Simulation summary

Al on Hf's site next to Sc on Hf's site in monoclinic HfO2 (space group P21/c) (charge -1, spin 1/2, about C1 symmetry, nucleus: Al with 6 O at 1.84 to 2.18 Å, part of the defect, 1.87 Å from the atom with the most spin) was studied in PBEsol on HSE06 geometries (remark: this charge is never the stable one; the isotropic part lacks core polarization), where its isotropic ²⁷Al hyperfine coupling a equals -13.7 MHz and its axial ²⁷Al hyperfine coupling b (A∥ = a + 2b) equals 0.87 MHz. An O atom (bonded to 2 In, 1 Ga and 1 Zn; 3.39 Å from the defect) at an O vacancy with one H 3.2 Å away (charge -1; as H on metal; the missing O was bonded to 1 In, 1 Ga and 2 Zn; the metals nearest to the vacant site are Ga at 1.5 Å, In at 1.9 Å, Zn at 2.2 Å, In at 3.0 Å and In at 3.6 Å) in amorphous mixed oxide of indium, gallium and zinc in the atomic proportions 2:1:2 was studied in r²SCAN (remark: such values missed their lab check; a learned potential made the glass; metals trap two of the electrons, and in HSE06 such forms are almost never as stable as charge +1), where its quadrupole coupling C_Q of ¹⁷O equals -1.59 MHz and its field-gradient asymmetry η equals 0.83. the aqueous cleavage of the Si-Si bond of Si(OH)F-Si on an edge of a ten-atom cage cut from silicon and capped with H, as on a (100) face (a cluster model of silicon) by NH2O⁻ (3 further explicit waters, etchant at 1 mol/L, associative path) was studied in ωB97M-V/SMD//B3LYP-D4 (remark: this method missed its lab check; the change with temperature is unreliable), where its Gibbs energy barrier at 80 °C (largest rise from the reactants or any minimum reached first) equals 23.8 kJ/mol and its log10 of the Eyring rate per bond in s⁻¹ (80 °C, 1 mol/L of etchant) equals 9.4. Within rev-vdW-DF2, P adlayer on the Rh(100) surface (1.16 nm² surface supercell) is found to have a work function (10.3 per nm²) of 5.50 eV, a mean Bader charge per adsorbate (10.3 per nm²) of 0.14 e, a work function (13.8 per nm²) of 5.48 eV and a mean Bader charge per adsorbate (13.8 per nm²) of 0.12 e. the reaction AlClF2* → AlF2* + Cl* on Al-terminated D023-ZrAl3(110) was studied in harmonic transition-state theory on rev-vdW-DF2 (remark: this method missed its lab check on barriers), where its log10 of the forward rate constant in s⁻¹ (200 °C) equals 9.9, its log10 of the forward rate constant in s⁻¹ (300 °C) equals 10.5, its log10 of the forward rate constant in s⁻¹ (400 °C) equals 10.8, its log10 of the backward rate constant in s⁻¹ (300 °C, per site at unit coverages) equals 11.3 and its log10 of the reaction probability per collision from the gas (300 °C) equals 0.0. One impact of a neutral 25 eV Ar atom on rearranged form of amorphous Al2O3 with F (incident along the normal, on a line that passes 1.32 Å from F 0.7 Å above the top and 1.45 Å from Al 0.5 Å below the top, slab at 0 K, depths below the host's highest atom, negative above it) was studied in r2SCAN molecular dynamics (remark: one trajectory, not a mean; a learned potential made the glass), where its distance from the projectile to its nearest atom (at 1.2 fs) equals 3.22 Å, its distance from the projectile to its nearest atom (at 7.1 fs) equals 2.64 Å, its distance from the projectile to its nearest atom (at 13 fs) equals 2.13 Å, its distance from the projectile to its nearest atom (at 19 fs) equals 1.81 Å, its distance from the projectile to its nearest atom (at 25.5 fs) equals 1.95 Å and its distance from the projectile to its nearest atom (at 32.5 fs) equals 1.94 Å. Within r2SCAN ΔSCF on r2SCAN+rVV10 geometries, an F atom (bonded to Si of the surface; one of 2 alike) of reacted SF6 (split into F3S (on Ge), F (on Ge) and 2 × F (on Si)) on clean Si0.5Ge0.5(100)-p(2×2) with buckled dimers (at a coverage of 0.82/nm²) (remark: its lab check passed, but had no case like this; one random arrangement of the alloy; other products may be lower) is found to have a core-level F 1s binding energy (from the vacuum level of the adsorbate-free surface, calibrated to one measured line) of 690.32 eV. The recoil ejection of SiF2(NH2)(NH3) from the surface of a-Si3N4 with NH2 and NH (reconstructed) + 6.9 HF nm⁻² (kick along the outward normal to the group fragment of 1 Si, 2 F, 2 N and 5 H as a whole, which has 1 Si-N bond to the surface and whose Si lies 1.24 Å below the highest atom, 1.16 nm² cell at 0 K) was studied in RPBE on r2SCAN geometries (remark: not checked against measurements; a learned potential made the glass), where its frozen-atom removal energy (to take neutral fragment of 1 Si, 2 F, 2 N and 5 H far away with every atom frozen) equals 4.90 eV.